Formula; Symmetry; System; Functional; ¹¹B nuclear quadrupole coupling eQV_zz/h [MHz]; N↑ − N↓ in the atom's Voronoi cell [electrons]
BN (boron nitride); F4̄3m, No. 216; O_N-C_N associate, charge +1, spin 1/2, about C1 symmetry, nucleus: B with 3 N at 1.53 to 1.54 Å and 1 C at 1.72 Å, 1.72 Å from the atom with the most spin; r2SCAN on HSE06 geometries; 0.75; 0.113